Computed values

[r2SCAN] Y-Pd-In compound YPd6In in P4/mmm: electrons per atom (filled shells, Y 4d) = 2.0, band centre from the Fermi level (filled shells, Y 4d) = -2.57 eV, electrons per atom (filled shells, Pd 4d) = 9.3, band centre from the Fermi level (filled shells, Pd 4d) = -2.44 eV, electrons per atom (filled shells, In 5s) = 1.2, band centre from the Fermi level (filled shells, In 5s) = -5.47 eV
[r2SCAN] La3Pd3Au2 in P-62m: electrons per atom (filled shells, Au 5d) = 9.5, band centre from the Fermi level (filled shells, Au 5d) = -4.94 eV
[r2SCAN] Co-Ni-Cu-Ga compound CoNiCuGa in F-43m: electrons per atom (filled shells, Ga 4s) = 1.3, band centre from the Fermi level (filled shells, Ga 4s) = -7.61 eV, electrons per atom (filled shells, Ga 4p) = 2.8, band centre from the Fermi level (filled shells, Ga 4p) = -4.09 eV
[r2SCAN] strontium magnesium silicide SrMg5Si2 in Immm: electrons per atom (filled shells, Si 3p) = 4.4, band centre from the Fermi level (filled shells, Si 3p) = -2.61 eV
[r2SCAN] lithium barium manganese nitride Li3BaMnN3 in R-3: electrons per atom (filled shells, Ba 5p) = 5.9, band centre from the valence band top (filled shells, Ba 5p) = -12.96 eV, electrons per atom (filled shells, Mn 3d) = 5.2, band centre from the valence band top (filled shells, Mn 3d) = -3.32 eV, electrons per atom (filled shells, N 2p) = 4.5, band centre from the valence band top (filled shells, N 2p) = -2.92 eV
[r2SCAN] neodymium thorium sulfide Nd2ThS5 in Pnma: electrons per atom (filled shells, Nd 5d) = 1.7, electrons per atom (filled shells, Th 6d) = 2.3, electrons per atom (filled shells, Th 5f) = 0.7, band centre from the valence band top (filled shells, Th 5f) = -1.48 eV, electrons per atom (filled shells, S 3p) = 4.6, band centre from the valence band top (filled shells, S 3p) = -2.01 eV
[r2SCAN] Ti2ScBiBa2O9 in Cmmm: electrons per atom (filled shells, Ba 5p) = 5.9, band centre from the valence band top (filled shells, Ba 5p) = -10.27 eV, electrons per atom (filled shells, Bi 6s) = 1.9, band centre from the valence band top (filled shells, Bi 6s) = -9.52 eV, electrons per atom (filled shells, Bi 6p) = 1.3, band centre from the valence band top (filled shells, Bi 6p) = -3.41 eV
[r2SCAN] gold copper germanide Au2CuGe in P4/mmm: electrons per atom (filled shells, Au 5d) = 9.7, band centre from the Fermi level (filled shells, Au 5d) = -4.86 eV, electrons per atom (filled shells, Cu 3d) = 9.8, band centre from the Fermi level (filled shells, Cu 3d) = -2.54 eV, electrons per atom (filled shells, Ge 4s) = 1.8, band centre from the Fermi level (filled shells, Ge 4s) = -7.98 eV
[r2SCAN+rVV10] ZnTeI in C2/m: electrons per atom (filled shells, I 5p) = 5.5, band centre from the valence band top (filled shells, I 5p) = -2.49 eV
[r2SCAN+rVV10] K2Cs2OCl2 in I4/mmm: electrons per atom (filled shells, Cs 5p) = 5.9, band centre from the valence band top (filled shells, Cs 5p) = -9.30 eV, electrons per atom (filled shells, K 3p) = 6.0, band centre from the valence band top (filled shells, K 3p) = -13.61 eV, electrons per atom (filled shells, O 2p) = 5.4, band centre from the valence band top (filled shells, O 2p) = -0.42 eV
[r2SCAN+rVV10] Na2SbAsTe4 in P2/m: electrons per atom (filled shells, Sb 5s) = 2.0, band centre from the valence band top (filled shells, Sb 5s) = -8.49 eV, electrons per atom (filled shells, Sb 5p) = 2.6, band centre from the valence band top (filled shells, Sb 5p) = -3.96 eV, electrons per atom (filled shells, As 4s) = 2.0, band centre from the valence band top (filled shells, As 4s) = -10.54 eV
[r2SCAN] lanthanum vanadium silicide LaVSi in P4/nmm: electrons per atom (filled shells, La 5d) = 2.3, band centre from the Fermi level (filled shells, La 5d) = -1.76 eV, electrons per atom (filled shells, La 4f) = 0.1, band centre from the Fermi level (filled shells, La 4f) = -1.30 eV, electrons per atom (filled shells, V 3d) = 3.9, band centre from the Fermi level (filled shells, V 3d) = -1.35 eV